Calculated properties

* HZO (HfZrO4) in Pc, substitutional Mg impurity at the Hf site complexed with a substitutional W impurity at the Hf site, polar orthorhombic phase, Hf and Zr in alternate (001) planes, charge -1, spin 1/2, about C1 symmetry, nucleus: W with 7 O at 1.92 to 2.27 Å, part of the defect and with the most spin: HSE06 (remark: transition-metal guests' couplings missed their lab check; much of the isotropic part may be the PAW potential's error; the PAW potential made test molecules' isotropic parts too large; the orbital term is left out, and may be large; the isotropic part lacks core polarization; in a test radical the isotropic part was over 25% off the all-electron value) ¹⁸³W hyperfine tensor principal value of smallest magnitude -133 MHz, ¹⁸³W hyperfine tensor principal value of intermediate magnitude -152 MHz, largest-magnitude principal value of the ¹⁸³W hyperfine tensor -250 MHz